First-principles data

When normal spinel magnesium aluminate is calculated with SCAN, the harmonic mean of the directional hole effective masses is 2.687 m₀.
We ran DFT-PBEsol on Hg3Cd5Se6Te2 (space group R3m) and found that its calculated band gap is 0.00 eV.
When Ni3Pd2Fe3Mn2 (space group P4/mmm) is calculated with DFT-PBEsol, the net magnetization is 1.79 μB/atom.
We ran PET-OMAD-S (machine-learned potential) on SnPb7S6Se2 (space group C2/m) (-0.5% (100) biaxial strain) and found that its E_strained − E_unstrained is 0.245 meV/atom and its average in-plane stress (tensile positive) is -0.284 GPa.
We ran hybrid DFT (HSE06) on InAgAu4 (space group Cmmm) and found that its E_form is -0.11 eV per atom.
We ran DFT-PBEsol on ZrZnInAl (space group Pmmm) and found that its wavenumber of the lowest-lying optical phonon at the Brillouin zone centre (negative if imaginary) is 123.2 cm^-1.
Experiment gives NbSe2 (P-3m1) a = 3.53, c = 6.29 Å (1T). Experiment gives NbSe2 (P63/mmc) a density of 6.25 g/cm³. We ran r²SCAN+D3(BJ) on 1T-niobium diselenide and found that its a-axis length is 3.482 angstrom, its lattice parameter c is 6.241 angstrom, its D_calc is 6.357 g/cm³, its average distance from each atom to its closest neighbor is 2.599 angstrom, its smallest first-neighbour distance of niobium is 2.599 angstrom and its distance from Nb to its farthest first-shell neighbor is 2.599 angstrom.
We ran DFT-PBEsol on CsH5P2O8 (space group P-1) (+3% (100) biaxial strain) and found that its electron effective mass m* is 0.51 m₀.